gaseous NS⁺ (singlet, cation of: nitrogen monosulfide) was studied in ωB97X-D3(BJ), where its zero-point energy equals 0.098 eV and its harmonic wavenumber equals 1578 cm-1.